First-principles data

According to SevenNet-l3i5+D3(BJ) (machine-learned potential), SnSiO4 (P21) has an arithmetic mean of the Voigt and Reuss shear moduli of 22.52 GPa, an isotropic Young's modulus in the Voigt–Reuss–Hill (VRH) scheme of 53.17 GPa, a Hill-averaged Poisson ratio of 0.181, a longitudinal wave velocity of the polycrystalline aggregate of 3.764 km s⁻¹, a S-wave velocity of the polycrystalline material of 2.350 km s⁻¹ and a Debye temperature from elastic wave velocities of 317.5 K.

At the PET-OMAD-S (machine-learned potential) level, La3Si2N3O4 (#71) shows an arithmetic mean of the Voigt and Reuss shear moduli of 96.81 GPa, an isotropic Young's modulus in the Voigt–Reuss–Hill (VRH) scheme of 244.2 GPa, a Hill-averaged Poisson ratio of 0.261, a longitudinal wave velocity of the polycrystalline aggregate of 6.676 km s⁻¹, a S-wave velocity of the polycrystalline material of 3.796 km s⁻¹ and a Debye temperature from elastic wave velocities of 549.9 K.

According to PET-OMat-S (machine-learned potential), Pd6Li6Zn2SnGe (#42) has an arithmetic mean of the Voigt and Reuss shear moduli of 24.95 GPa and an isotropic Young's modulus in the Voigt–Reuss–Hill (VRH) scheme of 68.04 GPa.

At the SevenNet-l3i5+D3(BJ) (machine-learned potential) level, HfTiBr8 (P2) shows an arithmetic mean of the Voigt and Reuss shear moduli of 5.56 GPa, an isotropic Young's modulus in the Voigt–Reuss–Hill (VRH) scheme of 14.36 GPa and a Hill-averaged Poisson ratio of 0.292.